DFT-HSE06 predicts that YMnC (yttrium manganese carbide) (P42/mmc, no. 131) (remark: not the ground state) has a calculated band gap of 0.00 eV.
DFT-HSE06 predicts that CdCu8 (I4/mmm) has a calculated band gap of 0.00 eV.
PBE0 predicts that TaNb2VN4 (tantalum niobium vanadium nitride) (Pmm2, no. 25) (at 6 GPa) has a calculated band gap of 0.00 eV.
LDA (VWN) gives a free-standing 2D crystal of GeGa2Se4 a calculated band gap of 0.00 eV.